{"formula": "monoclinic RbBiClF3", "sg": "C2/m", "xc": "r²SCAN", "mean Bader charge (Rb) [e]": 0.92, "mean Bader charge (Bi) [e]": 2.13, "mean Bader charge (Cl) [e]": -0.74, "mean Bader charge (F) [e]": -0.77}